Computed values

Task: estimate the r2SCAN with spin–orbit coupling result for holes in VNa3O3S (R3c, rhombohedral) (remark: The holes are so heavy that they may hop rather than move in bands, which the calculation assumes).
Answer: Seebeck coefficient at 600 K and a carrier concentration of 1e+18 cm⁻³ 827 μV/K, Seebeck coefficient at 600 K and a carrier concentration of 1e+19 cm⁻³ 629 μV/K, Seebeck coefficient at 600 K and a carrier concentration of 1e+20 cm⁻³ 430 μV/K and Seebeck coefficient at 600 K and a carrier concentration of 1e+21 cm⁻³ 231 μV/K

Task: estimate the HSE06 with spin–orbit coupling result for holes in Cs2Mg(H2P2O7)2·2H2O (P-1, triclinic) (remark: The holes are so heavy that they may hop rather than move in bands, which the calculation assumes).
Answer: Seebeck coefficient at 600 K and a carrier concentration of 1e+18 cm⁻³ 814 μV/K, Seebeck coefficient at 600 K and a carrier concentration of 1e+19 cm⁻³ 616 μV/K, Seebeck coefficient at 600 K and a carrier concentration of 1e+20 cm⁻³ 417 μV/K and Seebeck coefficient at 600 K and a carrier concentration of 1e+21 cm⁻³ 216 μV/K

Q: What does r2SCAN with spin–orbit coupling give for holes in dilithium metasilicate (Cmc2_1, orthorhombic)?
A: The Seebeck coefficient at 600 K and a carrier concentration of 1e+18 cm⁻³ is 790 μV/K, the Seebeck coefficient at 600 K and a carrier concentration of 1e+19 cm⁻³ is 592 μV/K, the Seebeck coefficient at 600 K and a carrier concentration of 1e+20 cm⁻³ is 395 μV/K and the Seebeck coefficient at 600 K and a carrier concentration of 1e+21 cm⁻³ is 206 μV/K.

Task: estimate the r2SCAN with spin–orbit coupling result for n-type carriers in BiAgSCl2 (Cmcm, orthorhombic) (remark: The undoped crystal's own electrons and holes change the coefficient by 10 μV/K or more up to 10¹⁸ per cm³ at 900 K, and the second set's often at heavier doping and lower temperature too. Those values hang on the gap, and on giving electrons and holes the same relaxation time. r2SCAN usually makes a gap too narrow. HSE06 gives these bands a gap of 1.55 eV).
Answer: Seebeck coefficient at 600 K and a carrier concentration of 1e+18 cm⁻³ -589 μV/K, Seebeck coefficient at 600 K and a carrier concentration of 1e+19 cm⁻³ -392 μV/K, Seebeck coefficient at 600 K and a carrier concentration of 1e+20 cm⁻³ -200 μV/K and Seebeck coefficient at 600 K and a carrier concentration of 1e+21 cm⁻³ -53 μV/K

Q: What does r2SCAN with spin–orbit coupling give for n-type carriers in ZnCdSe2 (Cm, monoclinic)?
A: The Seebeck coefficient at 600 K and a carrier concentration of 1e+18 cm⁻³ is -308 μV/K, the Seebeck coefficient at 600 K and a carrier concentration of 1e+19 cm⁻³ is -135 μV/K and the Seebeck coefficient at 600 K and a carrier concentration of 1e+20 cm⁻³ is -42 μV/K.

Task: estimate the r2SCAN with spin–orbit coupling result for holes in Bi2Ti4O11 (C2/m).
Answer: Seebeck coefficient at 600 K and a carrier concentration of 1e+18 cm⁻³ 708 μV/K, Seebeck coefficient at 600 K and a carrier concentration of 1e+19 cm⁻³ 510 μV/K, Seebeck coefficient at 600 K and a carrier concentration of 1e+20 cm⁻³ 312 μV/K and Seebeck coefficient at 600 K and a carrier concentration of 1e+21 cm⁻³ 121 μV/K

Task: estimate the HSE06 with spin–orbit coupling result for n-type carriers in CuAg2AsO4 (P1, triclinic).
Answer: Seebeck coefficient at 600 K and a carrier concentration of 1e+18 cm⁻³ -528 μV/K, Seebeck coefficient at 600 K and a carrier concentration of 1e+19 cm⁻³ -331 μV/K and Seebeck coefficient at 600 K and a carrier concentration of 1e+20 cm⁻³ -147 μV/K

Q: What does r2SCAN with spin–orbit coupling give for holes in NH4AgMoS4 (I-4) (remark: The undoped crystal's own electrons and holes change the coefficient by 10 μV/K or more up to 10¹⁸ per cm³ at 900 K, and the second set's often at heavier doping and lower temperature too. Those values hang on the gap, and on giving electrons and holes the same relaxation time. r2SCAN usually makes a gap too narrow. HSE06 gives these bands a gap of 2.02 eV)?
A: The Seebeck coefficient at 600 K and a carrier concentration of 1e+18 cm⁻³ is 774 μV/K, the Seebeck coefficient at 600 K and a carrier concentration of 1e+19 cm⁻³ is 575 μV/K, the Seebeck coefficient at 600 K and a carrier concentration of 1e+20 cm⁻³ is 377 μV/K and the Seebeck coefficient at 600 K and a carrier concentration of 1e+21 cm⁻³ is 178 μV/K.

Task: estimate the r2SCAN with spin–orbit coupling result for n-type carriers in layered double perovskite CdCs4Sb2Cl12.
Answer: Seebeck coefficient at 600 K and a carrier concentration of 1e+18 cm⁻³ -595 μV/K, Seebeck coefficient at 600 K and a carrier concentration of 1e+19 cm⁻³ -398 μV/K, Seebeck coefficient at 600 K and a carrier concentration of 1e+20 cm⁻³ -205 μV/K and Seebeck coefficient at 600 K and a carrier concentration of 1e+21 cm⁻³ -30 μV/K

Task: estimate the HSE06 with spin–orbit coupling result for n-type carriers in silver metaniobate (Cmcm, orthorhombic).
Answer: Seebeck coefficient at 600 K and a carrier concentration of 1e+18 cm⁻³ -636 μV/K, Seebeck coefficient at 600 K and a carrier concentration of 1e+19 cm⁻³ -440 μV/K, Seebeck coefficient at 600 K and a carrier concentration of 1e+20 cm⁻³ -256 μV/K and Seebeck coefficient at 600 K and a carrier concentration of 1e+21 cm⁻³ -107 μV/K

Task: estimate the HSE06 with spin–orbit coupling result for holes in In3TlF10 (Pmma, orthorhombic).
Answer: Seebeck coefficient at 600 K and a carrier concentration of 1e+18 cm⁻³ 762 μV/K, Seebeck coefficient at 600 K and a carrier concentration of 1e+19 cm⁻³ 564 μV/K, Seebeck coefficient at 600 K and a carrier concentration of 1e+20 cm⁻³ 365 μV/K and Seebeck coefficient at 600 K and a carrier concentration of 1e+21 cm⁻³ 166 μV/K

Q: What does HSE06 with spin–orbit coupling give for holes in BiCa2 (I4/mmm, tetragonal)?
A: The Seebeck coefficient at 600 K and a carrier concentration of 1e+18 cm⁻³ is -134 μV/K, the Seebeck coefficient at 600 K and a carrier concentration of 1e+19 cm⁻³ is 333 μV/K, the Seebeck coefficient at 600 K and a carrier concentration of 1e+20 cm⁻³ is 322 μV/K and the Seebeck coefficient at 600 K and a carrier concentration of 1e+21 cm⁻³ is 145 μV/K.

Q: What does HSE06 with spin–orbit coupling give for n-type carriers in BeCdTe2 (I-42d, tetragonal)?
A: The Seebeck coefficient at 600 K and a carrier concentration of 1e+18 cm⁻³ is -587 μV/K, the Seebeck coefficient at 600 K and a carrier concentration of 1e+19 cm⁻³ is -392 μV/K, the Seebeck coefficient at 600 K and a carrier concentration of 1e+20 cm⁻³ is -217 μV/K and the Seebeck coefficient at 600 K and a carrier concentration of 1e+21 cm⁻³ is -93 μV/K.

Q: What does HSE06 with spin–orbit coupling give for holes in scandium oxide chloride (Pmmn, orthorhombic)?
A: The Seebeck coefficient at 600 K and a carrier concentration of 1e+18 cm⁻³ is 799 μV/K, the Seebeck coefficient at 600 K and a carrier concentration of 1e+19 cm⁻³ is 601 μV/K, the Seebeck coefficient at 600 K and a carrier concentration of 1e+20 cm⁻³ is 404 μV/K and the Seebeck coefficient at 600 K and a carrier concentration of 1e+21 cm⁻³ is 215 μV/K.

Task: estimate the r2SCAN with spin–orbit coupling result for n-type carriers in Ca5SrS6 (C2/m, monoclinic).
Answer: Seebeck coefficient at 600 K and a carrier concentration of 1e+18 cm⁻³ -592 μV/K, Seebeck coefficient at 600 K and a carrier concentration of 1e+19 cm⁻³ -395 μV/K, Seebeck coefficient at 600 K and a carrier concentration of 1e+20 cm⁻³ -205 μV/K and Seebeck coefficient at 600 K and a carrier concentration of 1e+21 cm⁻³ -59 μV/K

Task: estimate the HSE06 with spin–orbit coupling result for n-type carriers in W2Sr3O9 (C2/c, monoclinic).
Answer: Seebeck coefficient at 600 K and a carrier concentration of 1e+18 cm⁻³ -627 μV/K, Seebeck coefficient at 600 K and a carrier concentration of 1e+19 cm⁻³ -430 μV/K, Seebeck coefficient at 600 K and a carrier concentration of 1e+20 cm⁻³ -241 μV/K and Seebeck coefficient at 600 K and a carrier concentration of 1e+21 cm⁻³ -106 μV/K